DFT results

At the HSE06+D3 level, Ga2TeS (space group P-3m1) (-0.8% uniaxial strain along [1-100]) shows a unit-cell edge length a of 3.818 Å, a cell length c of 33.16 Å, a density of 4.722 g/cc, a mean NN distance of 2.456 Å, a smallest first-neighbour distance of sulfur of 2.397 Å and a longest center-to-vertex distance in the S coordination polyhedron of 2.408 Å.
At the r²SCAN level, ordered TaZrS3Te0.5Se0.5 (space group Cm) shows a mean first-shell distance at the Zr site of 2.737 Å.
According to HSE06, NbPt5Pd2 (space group I4/mmm) has a density of states within about 0.2 eV of the Fermi energy of 0.552 states/eV per atom.
At the GGA-PBEsol level, ZnMn2TiO6 (space group R3) (biaxial ε∥ = +1.5%, (0001) plane) shows a magnetic moment per atom of 0.20 Bohr magnetons per atom.
At the r²SCAN level, La3Ag3Si2Ge (space group P-62m) shows an elastic constant C44 of 50.95 GPa, a Hill-averaged Poisson ratio of 0.283, an isotropic aggregate VP of 4.224 km/s, a polycrystalline transverse sound velocity of 2.323 km/s and a Debye temperature ΘD from the average sound velocity of 270.3 K.
According to HISS, Au5Zn3 (space group P4/mmm) has a cell volume per atom of 16.2 Å³ per atom.
At the vdW-DF3-opt1 level, W7Ni (space group I4/mmm) (remark: doubtful: the average over energy may be far from the value at the Fermi level itself, and can even change the other way) shows a density of states within about 0.2 eV of the Fermi energy of 0.698 states/eV per atom.
At the SCAN+rVV10 level, Cs3NaTe4 (space group Immm) (+1.6% uniaxial strain along [001]) shows a computed band gap Eg of 0.51 eV.
According to GGA-PBEsol, Ta3WAs4 (space group Cm) has a cell volume per atom of 17.1 Å³ per atom.
According to MACE-MPA-0+D3(BJ) (machine-learned potential), Rb3ClBr2 (space group P-3m1) has a compression modulus of 14 GPa.
At the GGA-PBEsol level, CaFe2Si2 (space group I4/mmm) (-3% axial strain in the [001] direction) shows a magnetic moment per atom of 0.00 Bohr magnetons per atom.
At the r²SCAN level, Ta4Ti3W (space group P4/mmm) shows a cell volume per atom of 17.4 Å³ per atom.
At the r²SCAN level, GdNi2P2 (space group I4/mmm) (+1.6% uniaxial strain along [100]) shows a magnetic moment per atom of 1.39 Bohr magnetons per atom.
At the PET-OMat-S (machine-learned potential) level, Pb2Sn2MgSe5 (space group R3m) shows a polycrystalline shear modulus in the Voigt-Reuss-Hill approximation of 22.99 GPa, a Young's modulus (Voigt–Reuss–Hill average) of 59.33 GPa, an elastic constant C11 of 70.54 GPa, an elastic constant C12 of 28.73 GPa, an elastic constant C13 of 38.33 GPa and an elastic constant C33 of 74.26 GPa.
According to LDA, Ag3AuIn8 (space group I4/m) (remark: doubtful) has a density of states within about 0.4 eV of the Fermi energy of 0.360 states/eV per atom.
According to r²SCAN, TiMnSb (space group P4/nmm) has a unit-cell edge length a of 4.122 Å, a cell length c of 6.059 Å, a density of 7.244 g/cc, a mean NN distance of 2.567 Å, a smallest first-neighbour distance of antimony of 2.630 Å and a longest center-to-vertex distance in the Sb coordination polyhedron of 3.110 Å.
At the GGA-PBEsol level, Pb2Sn2SSe3 (space group P4mm) (remark: without LO-TO splitting) shows a highest Γ-point phonon frequency of 164 cm-1.
According to MS1, ordered TiAuAl0.5Ga0.5 (space group P-4m2) (remark: doubtful) has an effective mass of electrons of 0.74 m0.
At the GGA-PBEsol level, ScInSe3 (space group P2/m) shows a cell volume per atom of 29.3 Å³ per atom.
According to GGA-PBEsol, MoRu5CoAl5 (space group I-4m2) (remark: without LO-TO splitting) has a highest Γ-point phonon frequency of 385 cm-1.
At the r2SCAN+rVV10 level, carbon bisulfide (CS2) (space group Pa-3) shows an elastic constant C44 of 4.38 GPa and a Hill-averaged Poisson ratio of 0.295.
According to PBEsol+D3, C3H20N4O10 (space group Fmm2) (P = 1 GPa) has an effective mass of electrons of 0.65 m0.
According to HSE06, Zr6CN4O (space group C2) (biaxial ε∥ = -3%, (001) plane) has a computed band gap Eg of 0.00 eV.
According to HSE06+BSE, C2H6S2 (space group P212121) has a binding energy Eb of the lowest-energy direct exciton of 2.129 eV, an EX (lowest bright state) of 4.471 eV and an index of refraction n at a wavelength of 589 nm accounting for electron-hole attraction of 1.865.
According to GGA-PBEsol, HgGeBi2 (space group I-42d) (-0.8% uniaxial strain along [110]) has a density of states within about 0.2 eV of the Fermi energy of 0.187 states/eV per atom, an E(ε) − E(0) of 0.322 meV atom⁻¹ and a uniaxial tensile stress (negative in compression) of -0.315 GPa.
According to HSE06+D3(BJ), UO2Br (space group Cmcm) (+2.4% uniaxial strain along [100]) has a largest on-site spin moment of 0.864 Bohr magnetons, an E(ε) − E(0) of 13.89 meV atom⁻¹ and a uniaxial tensile stress (negative in compression) of 9.019 GPa.
According to mBJ, SrNb2O6 (space group P-31m) (-0.8% biaxial strain in the (0001) plane) (remark: doubtful) has an effective mass of electrons of 2.17 m0.
According to vdW-DF, VW2S6 (space group Cm) (remark: doubtful: the average over energy may be far from the value at the Fermi level itself, and can even change the other way) has a density of states within about 0.2 eV of the Fermi energy of 0.364 states/eV per atom.
At the GGA-PBEsol level, ScGa2BN4 (space group R3m) shows a cell volume per atom of 10.7 Å³ per atom.
According to HSE06+D3(BJ), MnIrO4 (space group Pmc21) (remark: doubtful) has a magnetic moment per atom of 0.33 Bohr magnetons per atom.
According to PET-OMat-S (machine-learned potential), Ta2Nb2Ru5Co (space group P-1) has a cell volume per atom of 15.3 Å³ per atom.
According to PET-OMat-S (machine-learned potential), Pd2BiSbAs2 (space group P21) has a ΔHf of -0.26 eV/atom.